DFT results

amorphous InGaZnO₄, O atom (bonded to 2 In and 1 Ga; 3.28 Å from the defect) at interstitial H (charge +1; as a hydroxyl; nearest metals Ga at 2.5 Å, Zn at 2.5 Å, Zn at 2.5 Å, Zn at 2.6 Å and Ga at 3.0 Å) | r2SCAN (remark: not checked against measurements; a learned potential made the glass; without the cell's charged background, about 0.2 eV higher per unit of positive charge; with the core hole its sign may differ) | O 1s XPS binding energy shift (initial-state approximation) referenced to the mean of all O sites in the defect-free film 0.28 eV | initial-state contribution to the O 1s binding energy shift, referenced to the same atom with no defect present 0.03 eV
amorphous SiO₂ film surface with an areal OH density of 4.1/nm², reaction [C4H12NSi]* + Mo(PhEt)2 → [C4H12NSi]Mo(PhEt)* + PhEt (Mo(PhEt)2 = bis(ethylbenzene)molybdenum) at a full inhibitor layer of bis(dimethylamino)dimethylsilane (bound by SiMe2(NMe2)2 + H* → SiC4H12N* + C2H7N; 2.1 per nm²), simulation cell cross-section 1.45 nm² | ωB97M-V//r2SCAN+rVV10 (remark: not checked against measurements; one patch of a glass that a learned potential made; the slab has a lower form) | reaction energy to the fully separated products, referenced to the separated reactants 1.58 eV